compound & theory & remark & result \\
\hline
hexagonal Re(0001)/ferroelectric orthorhombic ZrO2(110) stack & r2SCAN+rVV10 & this method failed a lab check: work of separation & interface separation energy 1.99 J/m^2 \\
C15 HfMo2(110)/hexagonal Ti5Si3(10-10) stack & r2SCAN+rVV10 & - & interface separation energy 5.73 J/m^2; shortest interatomic distance across the interface 2.42 angstrom; Φ(HfMo2) − Φ(Ti5Si3) 0.0527 eV \\
cubic Ge(111)/tetragonal Ba2HfS4(001) stack & r2SCAN+rVV10 & - & interface separation energy 0.738 J/m^2; shortest interatomic distance across the interface 2.36 angstrom; interfacial dipole 1.92 eV \\
I41/amd YPO4(100) on R-3m KYS2(0001) & r2SCAN+rVV10 & - & interface separation energy 0.207 J/m^2; shortest interatomic distance across the interface 2.83 angstrom; interfacial dipole 0.537 eV \\
monoclinic LaTaO4(100) covered by perovskite YScO3(100) & r2SCAN+rVV10 with HSE06 band edges & - & valence band offset E_v(YScO3) − E_v(LaTaO4) 0.692 eV; conduction band offset E_c(YScO3) − E_c(LaTaO4) 2.00 eV \\
fcc Pt(100)/β-SiB3(100) stack & r2SCAN+rVV10 & - & shortest interatomic distance across the interface 2.11 angstrom; interfacial dipole 0.515 eV \\
P6/mmm LaCu2(0001) on C2221 BaNb2O6(001) & r2SCAN+rVV10 with HSE06 band edges & this method failed a lab check: a barrier's change between two metals on one substrate & n-type Schottky barrier 0.389 eV; p-type Schottky barrier 3.95 eV \\
Cmcm InPO4(010) on P42/mnm MgF2(101) & r2SCAN+rVV10 & - & interface separation energy 0.780 J/m^2; shortest interatomic distance across the interface 1.91 angstrom; interfacial dipole 0.932 eV \\